formula & case & theory & remark & result \\
\hline
amorphous SiBCN with 8% H (modelled as Si28B24N54C8H10) & reaction B-N + CH3OH → B-OCH3 + H-N of one molecule with one B-N bond, at one 1.44 Å bond picked as typical, with the attacked B bonded to 2 N and 1 C, and the leaving N to 2 B and 1 Si at angles of 117° and 121° to the bond, with the molecule beside it, before it reacts & r2SCAN+rVV10 & the glass is a bond-switching model; other bonds change too & distance of the departing nitrogen atom from the attacked boron atom 1.45 angstrom; separation between the B under attack and the incoming molecule's O 2.51 angstrom; O(molecule)–H(transferred) distance 0.97 angstrom; distance of the transferred hydrogen atom from the leaving nitrogen atom 3.90 angstrom \\
amorphous sp²-bonded BN & reaction B-N + HCl → B-Cl + H-N of one molecule with one B-N bond, at one 1.51 Å bond picked for a low product, with the attacked B bonded to 3 N, and the leaving N to 3 B at angles of 105° and 135° to the bond, in the product & r2SCAN+rVV10 & the glass is a bond-switching model; the molecule splits at another bond first & distance of the departing nitrogen atom from the attacked boron atom 3.31 angstrom; separation between the B under attack and the incoming molecule's Cl 1.75 angstrom; Cl(molecule)–H(transferred) distance 4.36 angstrom; distance of the transferred hydrogen atom from the leaving nitrogen atom 1.01 angstrom \\